First-principles data

Na2Se, (110) film, about 10 Å thick, with Li for the outermost Na
functional: GGA-PBE
mean distance to the nearest neighbour: 2.738 Å
height between the outermost atoms: 6.693 Å
distance from a replaced site to the nearest atom of the rest of the film: 2.666 Å

ordered Na0.5Li0.5TaO3 (Cmmm)
functional: r²SCAN+rVV10
hole mass (harmonic mean over directions): 1.647 m_e

NiGe, (001)-cut slab, ca. 12 Å thick, outermost germanium exchanged for silicon
functional: GGA-PBE
theoretical band gap: 0.0 eV

BN (P-6m2)
functional: rev-vdW-DF2
lattice constant a: 2.511 Å
lattice constant c: 6.477 Å
density: 2.331 g/cm³
mean distance to the nearest neighbour: 1.449 Å
mean spacing of the layers: 3.239 Å
measured: a = 2.504, c = 6.674 Å (α-BN, graphite type); BN (phase not stated): density = 2.27 g/cm³ (ceramic)

rock-salt InP (Fm-3m), (001) surface, 11.1 Å film
functional: GGA-PBE
surface energy: 0.3 J/m²
measured: InP (F-43m): surface energy = 0.86 J/m² (single crystal, (110) face, indentation bend fracture)

PdNi5 (C2/m), (100) surface, 12.4 Å film
functional: GGA-PBE
density of states within about 0.2 eV of the Fermi level: 1.813 states/eV per atom
spin polarisation near the Fermi level: -81.45 %
largest spin moment on one atom: 0.769 μB

Ta3Nb4VN8 (Cm), neutral vanadium antisite on the Nb site (site 4 of 4), 32-atom cell, μ_i = μ_i(pure element)
functional: SevenNet-0 (machine-learned potential)
defect formation energy: 0.4 eV

ordered ZnS0.5Se0.5 (P3m1), neutral Zn-site vacancy (V_Zn) (site 6 of 6), 36-atom cell, μ_i = μ_i(pure element)
functional: PET-OMat-S (machine-learned potential)
defect formation energy: 2.9 eV

CdBiO2Cl, sheet
functional: PBE0@PBE
theoretical widest gap near the Fermi level: 5.070 eV
theoretical gap between filled and empty levels: 5.070 eV

Mg6As2BiSb (Fmm2), Si substitutional on As (Si_As), 1/10 substitution
functional: GGA-PBE
lattice constant a: 8.734 Å
lattice constant b: 9.399 Å
lattice constant c: 13.32 Å
mean distance from the doped site to its 6 nearest neighbours: 2.651 Å
change in volume per atom: -0.205 %

(11-20)-oriented LiGaGe surface (P6_3mc), thickness t = 8.4 Å
functional: MACE-MPA-0 (machine-learned potential)
surface energy: 0.6 J/m²

Ag2CuAl2, (001)-cut slab, approximately 9 Å in thickness, {110}-oriented in the parent tetragonal frame, platinum in place of the outermost silver
functional: GGA-PBEsol
density of states within about 0.2 eV of the Fermi level: 0.410 states/eV per atom